Computed values

When the reaction O(surface) + H2S(g) → S(surface) + H2O(g) on initially bare (001)-oriented monoclinic WO3 with 5.5 × 10¹⁴ S atoms/cm² incorporated in place of O (1.08 nm² supercell) is calculated with r2SCAN+rVV10 (remark: not checked against measurements), the cumulative average reaction energy up to this coverage, starting from zero is 0.28 eV and the mean ΔE_rxn from 3.7 nm⁻² up to this coverage is 0.61 eV. When the reaction [Hg(C2H3O2)(H2O)3]⁺(aq) ⇌ [Hg(C2H3O2)(OH)(H2O)2](aq) + H⁺(aq) (ligand, in any protonation state: acetate) is calculated with r2SCAN-D4/SMD//B3LYP-D4 with 12 explicit outer waters (remark: the same calculation in ωB97M-V/SMD missed its lab check; the method's mean absolute error on like measurements is 2.6 log units; a structure keeps a stray imaginary mode), the acidity constant pK_a at 25 °C is 0.2. We ran HSE06 (relaxed in HSE06) on F on O's site in amorphous In-Zn oxide (In:Zn = 2:1) (at an O site originally bonded to Zn at 1.89 Å, Zn at 1.98 Å, In at 2.15 Å, In at 2.18 Å) (remark: a learned potential made the glass; not checked against measurements; one site in one model; one of its charges may have a lower form; includes a lasting rearrangement of the glass) and found that its charge-state transition level (1+/1-) under the CBM is -1.31 eV. We ran HSE06 on r2SCAN+rVV10 geometries on monolayer Ga2S2Se in the α-In2Se3 structure with atomic sequence S–Ga–S–Ga–Se from bottom to top (reversed polarity (4-fold metal at top), cell clamped to the polar one (4-fold metal at bottom)) (remark: not checked against measurements) and found that its calculated band-gap energy is 2.87 eV. When gaseous AlH(NH2) (name: amidohydridoaluminium) is calculated with binary-encounter-Bethe (BEB) theory on G0W0 levels//ωB97X-D3(BJ) (remark: not checked against measurements), the Maxwellian EII rate coefficient at kT_e = 2 eV is 5.1e-16 m³/s, the Maxwellian EII rate coefficient at kT_e = 3 eV is 3e-15 m³/s, the Maxwellian EII rate coefficient at kT_e = 5 eV is 1.5e-14 m³/s and the Maxwellian EII rate coefficient at kT_e = 10 eV is 6.1e-14 m³/s. When cobalt incorporated on the hafnium sublattice (Co_Hf) in hafnium zirconate (HfZrO4) (Pc) (polar orthorhombic phase, Hf and Zr in alternate (001) planes, charge -3, spin 1, about C1 symmetry, nucleus: O with 1 Hf at 2.08 Å, 2 Zr at 2.11 to 2.17 Å and 1 Co at 2.35 Å, 2.35 Å from the atom with the most spin) is calculated with HSE06, the ¹⁷O HFC principal value A_ii (lowest in magnitude) is -9.18 MHz, the oxygen-17 hyperfine interaction tensor eigenvalue with the middle absolute value is -9.46 MHz, the ¹⁷O HFC principal value A_ii (greatest in magnitude) is -15.7 MHz and the core contribution to the ¹⁷O Fermi contact term is 0.99 MHz. When bismuth diffusion by exchange with a vacancy in tantalum heminitride (Ta2N) (P-31m) (substitutional on the Ta site, paired with V_Ta) is calculated with PBEsol on r2SCAN geometries (remark: the same calculation in r2SCAN missed its lab check), the activation energy of diffusion at a fixed vacancy concentration is 2.85 eV. When the gas-phase dissociative ionization e⁻ + CoCp(thf) → Co(thf) + Cp⁺ + 2 e⁻ (thf: tetrahydrofuran) is calculated with r2SCAN-D4//ωB97X-D3(BJ) (remark: not checked against measurements), the thermodynamic threshold (T = 0 K) is 11.64 eV. We ran r2SCAN with HSE06 band edges on niobium incorporated on the aluminum sublattice (Nb_Al) in InAl3As4 (P-43m) (alloy with an ordered atomic arrangement) (remark: such peaks were too low in GaN) and found that its E_em (radiative e⁻ capture, initial charge +1) is 1.23 eV. We ran r²SCAN on an O atom (bonded to 3 In; 3.64 Å from the defect) at interstitial H (charge -1; as H on metal; nearest metals Zn at 1.9 Å, Ga at 2.0 Å, In at 2.1 Å, In at 3.1 Å and In at 3.1 Å) in amorphous In-Ga-Zn-O (In:Ga:Zn = 10:1:1) (remark: such values missed their lab check; a learned potential made the glass; usually not the lowest form at this charge) and found that its ¹⁷O quadrupole coupling constant (C_Q) is 3.83 MHz and its electric field gradient asymmetry parameter is 0.80. We ran RPBE//rev-vdW-DF2 on the reaction Ir(MeCp)(cod)* → Ir(cyclo[C(CH2)CHCHCHCH])(cod)* + H* on Ir(111) precovered with 5.6 CO per nm² (1.61 nm² cell, cod: 1,5-cyclooctadiene) (remark: any barrier to entering the layer is left out) and found that its transition-state energy relative to the gas-phase reactant is 1.93 eV. We ran DD-PBE0 on HSE06 geometries on fluorine incorporated on the oxygen sublattice neighboring nitrogen incorporated on the oxygen sublattice (F_O–N_O) in zircon-type hafnium(IV) silicate (charge +1, spin 1/2, about Cs symmetry, nucleus: O with 1 Si at 1.63 Å and 2 Hf at 2.10 to 2.32 Å, 2.96 Å from the atom with the most spin, mean of 2 alike) and found that its Fermi contact hyperfine coupling a_iso of ¹⁷O is -4.00 MHz, its ¹⁷O anisotropic HFCC A_aniso (A∥ = A_iso + 2A_aniso) is -2.11 MHz, its C_Q(¹⁷O) is -2.98 MHz and its Voronoi spin population of the atom is 0.012 electrons. When the aqueous cleavage of the Al-N bond of Al(OH)2(H2O)-NH2 (a cluster model of AlN) by H3PO4 (3 further explicit waters, etchant at 1 mol/L, a path on which the metal first binds the new group) is calculated with LC-ωPBE-D3(BJ)/SMD//B3LYP-D4 (remark: this method missed its lab check; includes the metal's uptake of water; the metal may hold too few waters), the Gibbs energy change ΔG for forming the prereaction complex from the separated reactants at 25 °C is -13.9 kJ mol⁻¹, the Gibbs free energy of the first transition state (Al-O bond formation) relative to the separated reactants at 25 °C is 14.8 kJ mol⁻¹, the ΔG of the intermediate vs. separated reactants (bond intact, new ligand other than H2O on the metal, 25 °C) is -42.1 kJ mol⁻¹, the ΔG_TS2 (Al-N breaking + H transfer, T = 25 °C, relative to the free reactants) is 2.6 kJ mol⁻¹ and the G_rel of the product complex (25 °C, reference: infinitely separated reactants) is -43.2 kJ mol⁻¹. When the metal with the most spin at an O vacancy holding one H (charge 0; with one electron trapped on metals) in a-In-Ga-O (cation ratio In:Ga = 1:5) is calculated with r²SCAN (remark: not checked against measurements; a learned potential made the glass; this method's Ga and In couplings were 30 to 70% too small in two measured radicals; the isotropic part lacks core polarization; such forms are almost never the stable ones; some sites may ionize in a larger cell), the mean signed A_iso of ⁶⁹Ga over 17 sites where that is Ga is 2608 MHz, the A_iso(⁶⁹Ga), minimum over 17 sites where that is Ga is 1089 MHz, the isotropic ⁶⁹Ga hyperfine coupling, highest of 17 sites where that is Ga is 3895 MHz, the 1σ of the isotropic ⁶⁹Ga HFC over 17 sites where that metal is Ga is 858 MHz, the isotropic ⁶⁹Ga hyperfine coupling (mean over the 13 sites where it's bonded to 3 O) is 2730 MHz and the isotropic ⁶⁹Ga hyperfine coupling (mean over the 4 sites where it's bonded to 4 O) is 2211 MHz. When an O atom (neighbours Ga at 1.77 Å (which has 3 O), In at 2.18 Å (5 O), In at 2.21 Å (5 O); 2.66 Å from the defect) at an O vacancy (charge +2; the missing O was bonded to 1 In, 1 Ga and 2 Zn; nearest metals Ga at 2.4 Å, In at 2.5 Å, Zn at 2.5 Å, Zn at 2.8 Å and Ga at 3.2 Å) in reduced-density amorphous InGaZnO4 (ρ = 5.53 g cm⁻³) (broadened by 1 eV, energy scale aligned to the experimental peak of ZnO) is calculated with r2SCAN with a full core hole (remark: such values missed their lab check; a learned potential made the glass), the O K-edge onset energy (σ = 0.25 Mb) is 531.03 eV, the centre of gravity of the oxygen K-edge X-ray absorption spectrum over 528–548 eV is 538.28 eV, the E_peak (O K-edge XAS, peak 1 of 4) is 532.5 eV, the hν at the 2nd of 4 O K-edge absorption maxima is 538.2 eV, the O K-edge XAS peak energy E_peak (3rd of 4) is 540.6 eV and the O K-edge XANES peak energy (peak 4 of 4) is 545.8 eV. When carbon incorporated on the oxygen sublattice neighboring fluorine incorporated on the oxygen sublattice (C_O–F_O) in cubic diindium trioxide (charge 0, spin 1/2, about C1 symmetry, nucleus: O with 4 In at 2.14 to 2.33 Å, 2.79 Å from the atom with the most spin) is calculated with HSE06 (remark: this charge is never the stable one), the p-orbital spin population in the atom's PAW sphere is 0.080 electrons. We ran HSE06 on beryllium incorporated on the aluminum sublattice neighboring titanium incorporated on the aluminum sublattice (Be_Al–Ti_Al) in aluminium nitride (AlN) (lowest-energy structure taken separately for each charge) (remark: not checked against measurements) and found that its relaxation volume in charge state +1 with the Fermi level at the valence band maximum is 0.9 Å^3, its defect relaxation volume in charge state +1 at E_F = E_CBM is 7.9 Å^3, its strain derivative of the defect formation energy, dE_f/dε, for biaxial tension in the (001) plane, q = +1, E_F at the VBM is 81 meV/%, its minimum ∂E_form/∂ε over orientations, uniaxial tension along [100] with lateral relaxation, charge state +1, Fermi level at E_v is 28 meV/% and its formation energy change per unit tensile strain under [100] uniaxial stress, highest value over orientations, q = +1, E_F at the valence band maximum is 30 meV/%. When an O atom (bonded to 3 Ga; 3.25 Å from the defect) at an O vacancy holding one H (charge -1; as H on metal; the missing O was bonded to 3 Ga; nearest metals Ga at 1.5 Å, Ga at 1.5 Å, Ga at 1.8 Å, Ga at 3.3 Å and Ga at 3.5 Å) in a-Ga-Zn-O (cation ratio Ga:Zn = 5:1) is calculated with r²SCAN (remark: not checked against measurements; a learned potential made the glass; metals trap two of the electrons; without the cell's charged background, about 0.2 eV higher per unit of positive charge; with the core hole its sign may differ), the O 1s BE shift (initial state only) vs. mean O BE of the defect-free film is 0.81 eV and the O 1s binding energy shift in the initial-state approximation, relative to the same atom without the defect is 0.02 eV. When gaseous AsH2(tBu) (name: (tert-butyl)arsine) is calculated with G0W0@ωB97X-D3(BJ)//ωB97X-D3(BJ), the binding energy of occupied level 7 counted down from the HOMO, degenerate levels counted once is 15.3 eV, the binding energy of occupied level 8 counted down from the HOMO, degenerate levels counted once is 15.5 eV and the binding energy of occupied level 9 counted down from the HOMO, degenerate levels counted once is 17.8 eV. We ran RPBE//rev-vdW-DF2 on the reaction Al(N(CH3)2)(dmap)* → Al(N(CH3)2)* + dmap* on Al/Cu-terminated θ-CuAl2(101) (dmap: 1-dimethylamino-2-propoxide) (remark: this method puts whole depositions too far uphill) and found that its reaction energy with each species adsorbed separately is 0.48 eV. When the removal of one surface atom as GeBr4(g) on Ge(100)-(2×1), with one H on each dimer atom, after replacing 4.7 H per nm² by Br (1.28 nm² cell) is calculated with HSE06//r2SCAN+rVV10 (remark: not checked against measurements; an upper bound), the lowest removal energy found among the sites, with any ligands supplied by the surface is 4.37 eV. When the reaction Al(CH3CH(CH2)CH3)2(EtCp)* → Al(CH3CH(CH2)CH3)(EtCp)* + CH3CH(CH2)CH3* on Al/Ru-terminated RuAl(110) is calculated with harmonic transition-state theory on optB88-vdW//rev-vdW-DF2 (remark: the same calculation in rev-vdW-DF2 missed its lab check on barriers), the log10 of the fraction of gas-phase collisions with the surface that lead to reaction at 300 °C is 0.0. When HfO2 (polar orthorhombic Pca2₁) doped with Li on 6.25% of the cation sublattice and charge-balanced by vacancies on 4.69% of O sites (zero stress, single Hf30Li2O61 SQS, homogeneous polarization switching via the tetragonal phase) is calculated with GGA-PBEsol (remark: the same calculation in r2SCAN+rVV10 missed its lab check; the tetragonal structure is distorted; real films switch at far lower fields), the intrinsic E_c from the steepest slope of the path (forward) is 9.0 MV/cm and the homogeneous-switching coercive field from the path's steepest slope, backward is 11.3 MV/cm. We ran r2SCAN+rVV10 on MeOH adsorbed on hydroxylated monoclinic ZrO2(001), with 7.5 bridging OH per nm² (coverage 0.93 per nm², intact) and found that its d_min(O_ads-Zr_surf) is 2.40 Å, its shortest H···acceptor distance in an O-H···O hydrogen bond from the adsorbate is 1.90 Å, its largest change in O-H bond length on adsorption is 0.025 Å, its largest change in C-O bond length on adsorption is 0.016 Å and its largest change in C-H bond length on adsorption is -0.005 Å. We ran HSE06 on r2SCAN geometries on an O atom (bonded to 3 In; 3.79 Å from the defect) at interstitial H (charge -1; as H on metal; nearest metals Ga at 1.7 Å, In at 1.9 Å, In at 2.9 Å, In at 3.2 Å and Ga at 3.6 Å) in amorphous In-Ga oxide (In:Ga = 2:1) (remark: such values missed their lab check; a learned potential made the glass; usually not the lowest form at this charge) and found that its ¹⁷O quadrupole coupling constant (C_Q) is 6.04 MHz. When the aqueous reaction SiF3(Si(GeH3)2(SiH3)) + H2O → SiF3(OH) + SiH(GeH3)2(SiH3) (undissociated molecules at 1 mol/L in pure water, no explicit solvent) is calculated with DLPNO-CCSD(T)/CBS//B3LYP-D4 plus ωB97M-V/SMD solvation (remark: checked against only a few measurements), the reaction Gibbs energy Δ_rG at 25 °C is -105.5 kJ mol⁻¹. We ran HSE06 on gold incorporated on the indium sublattice (Au_In) in indium monophosphide (InP) (lowest-energy structure taken separately for each charge) and found that its diagonal component of the isotropic elastic dipole tensor, P_11 = P_22 = P_33 (charge state -2, E_F at VBM, positive for lattice expansion) is -2.6 eV. When B in an interstitial site at the commensurate IrAl(110)/TaN(0001) interface, TaN in the WC-type structure with Ta termination (1 solute per 1.14 nm², 9:16 surface unit cell match, twist angle 5.9°, TaN strain -0.4% and -4.2%) is calculated with r²SCAN (remark: not checked against measurements; an idealized interface, with no sites tried inside the TaN; the host has moments that may be an artifact; the conductor would break within itself first), the E_seg^FS, interstitial solute from bulk IrAl to the TaN fracture surface (negative = bound) is -4.21 eV. We ran r2SCAN+rVV10 with PBEsol's Born charges and ε∞ on Ta/N co-doped BaTiO3 perovskite (1 Ta replacing Ti and 1 N replacing O per 8 f.u.) (minimum-energy arrangement among those tried, cell and ions relaxed to zero stress, Cm, pseudocubic directions a ≤ b ≤ c, single-domain state, fixed cell, 0 K) (remark: this method missed its lab check; seems to include a switch that may be irreversible; the cell is polar, so this may be a frozen ferroelectric's response) and found that its effective dielectric constant along the b axis over a ±1 MV/cm field range is 173, its polarization change ΔP along b under a field of 1 MV/cm applied in the stiffer sense is 4.24 μC/cm², its b-axis energy storage density (ESD) at 1 MV/cm in the stiffer sense is 2.02 J/cm³, its field-induced polarization at 1 MV/cm along b in the softer sense is 26.20 μC/cm² and its energy storage density at 1 MV/cm along b, in the softer direction is 7.36 J/cm³. We ran transition-state theory with Eckart tunneling on ωB97M-V//ωB97X-D3(BJ) on the protolysis reaction ReF6(g) + CH3CH(CH3)OH(g) → Re(CH3CH(CH3)O)F5(g) + HF(g) (remark: this method missed its lab check on rates; strong spin-orbit coupling is left out) and found that its log₁₀[k_∞(100 °C)/(cm³ molec⁻¹ s⁻¹)] is -19.9, its log₁₀[k_∞(200 °C)/(cm³ molec⁻¹ s⁻¹)] is -19.0, its log₁₀[k_∞(300 °C)/(cm³ molec⁻¹ s⁻¹)] is -18.4 and its log₁₀[k_∞(400 °C)/(cm³ molec⁻¹ s⁻¹)] is -18.0. We ran r²SCAN on an O atom (bonded to 1 Ga and 3 Zn; 3.23 Å from the defect) at interstitial H (charge +1; as a hydroxyl; nearest metals Zn at 2.4 Å, Ga at 2.5 Å, Zn at 2.6 Å, Zn at 2.6 Å and Zn at 2.8 Å) in a-Ga-Zn-O (cation ratio Ga:Zn = 1:5) (remark: not checked against measurements; a learned potential made the glass; includes a lasting rearrangement of the glass; without the cell's charged background, about 0.2 eV higher per unit of positive charge; with the core hole its sign may differ) and found that its O 1s BE shift (initial state only) vs. mean O BE of the defect-free film is -0.21 eV and its O 1s binding energy shift in the initial-state approximation, relative to the same atom without the defect is -0.08 eV. When the band of the rock of CH3 bonded to N (mixed with the antisymmetric deformation of CH3 bonded to N; Si-N stretch of N bonded to two C and Si; the highest in wavenumber of 4 such; one mode per cell) at the reacting site after the step Hf-O-H* + SiH(NMe2)3 → Hf-O-SiH(NMe2)2* + HNMe2 (earlier: HfCl4 binds at O-H and loses Cl as HCl, then H2O replaces the grafted group's Cl with OH, releasing HCl (three times)) on (101)-oriented alpha-cristobalite SiO2 with 4.9 Q3 Si-OH surface sites per nm² (1.6 nm² surface cell) is calculated with GGA-PBEsol (remark: such values missed their lab check in r2SCAN+rVV10; the product may have lower forms), the harmonic vibrational frequency is 1287 cm-1.